Simulation summary

## ZrCdAl2 (P4/mmm, tetragonal)
vdW-DF2 results
elastic Debye temperature: 371.9 K

## Ga2BNP2 (Cm, monoclinic)
SevenNet-l3i5 (machine-learned potential) results
elastic Debye temperature: 429.6 K

## RbHg2GaTe4 (I222, orthorhombic), lattice fixed to that of RbHg2InTe4
DFT (r2SCAN) results
elastic Debye temperature: 110.5 K

## BaRuO3 (P21/m)
DFT-PBEsol results
elastic Debye temperature: 409.4 K